Simulation summary

compound	space group	system	functional	result
Ag5InSn2	I4/mmm	-	r²SCAN	a 6.104 angstrom; c 8.541 angstrom
K$_2$YSbTe$_4$	P2/m	substitutional bromine impurity at the tellurium site (next to 2 Sb and 1 Y), 1-in-16 replacement	r²SCAN	a 7.827 angstrom; lattice parameter b 4.567 angstrom; c 8.489 angstrom; average bond length at the dopant site (3 nearest neighbors) 3.145 angstrom; change in cell volume per atom 0.674 %
Ga$_4$AlAs$_3$Sb$_2$	Cm	-	r²SCAN	a 7.165 angstrom; lattice parameter b 4.157 angstrom; c 17.07 angstrom; calculated density 5.106 g cm⁻³; average nearest-neighbor distance 2.502 angstrom; mean Ga–neighbor distance (4 nearest neighbors) 2.550 angstrom
VCo$_3$	Pm-3m	substitutional antimony impurity at the cobalt site, 1-in-24 replacement	r²SCAN	a 3.511 angstrom; average bond length at the dopant site (12 nearest neighbors) 2.582 angstrom; change in cell volume per atom 3.041 %
BaCaMgAu$_2$	I-4m2	substitutional zinc impurity at the magnesium site, 1-in-5 replacement	r²SCAN	a 4.581 angstrom; c 13.22 angstrom; average bond length at the dopant site (8 nearest neighbors) 3.068 angstrom; change in cell volume per atom -1.100 %
Cs$_3$KS$_2$	P-4m2	substitutional strontium impurity at the cesium site (site 2 of 3), 1-in-12 replacement	r²SCAN	a 5.675 angstrom; c 8.021 angstrom; average bond length at the dopant site (4 nearest neighbors) 3.053 angstrom; change in cell volume per atom 0.715 %
L12-ordered Au$_3$Cu	-	substitutional arsenic impurity at the gold site, 1-in-24 replacement	r²SCAN	a 4.014 angstrom; average bond length at the dopant site (12 nearest neighbors) 2.845 angstrom; change in cell volume per atom 0.131 %
RuCu$_3$Zn$_4$	P4/mmm	substitutional aluminum impurity at the zinc site, 1-in-16 replacement	r²SCAN	a 3.971 angstrom; c 6.457 angstrom; average bond length at the dopant site (12 nearest neighbors) 2.642 angstrom; change in cell volume per atom 0.251 %
SrLaTeSe	R3m	-	r²SCAN	a 4.471 angstrom; c 22.46 angstrom; calculated density 5.549 g cm⁻³; average nearest-neighbor distance 3.142 angstrom; shortest interatomic distance 3.100 angstrom
LuPdAs	P31m	-	r²SCAN	a 6.982 angstrom; c 3.914 angstrom
Pb7S2Se3Te2	P-1	I substituting for Se (site 1 of 2), 1 in 6	r²SCAN	a 4.455 angstrom; lattice parameter b 7.727 angstrom; c 13.27 angstrom; average bond length at the dopant site (6 nearest neighbors) 3.371 angstrom; change in cell volume per atom 2.845 %
Cu3Au-type TiPt$_3$	-	substitutional indium impurity at the platinum site, 8.33% In doping	r²SCAN	a 3.951 angstrom; average bond length at the dopant site (12 nearest neighbors) 2.844 angstrom; change in cell volume per atom 2.311 %